ordered CdSe$_{0.5}$Te$_{0.5}$ (P3m1, trigonal) by DFT (LDA) (remark: doubtful: the gap is so narrow that the bands may be crossed or inverted) → computed energy gap 0.09 eV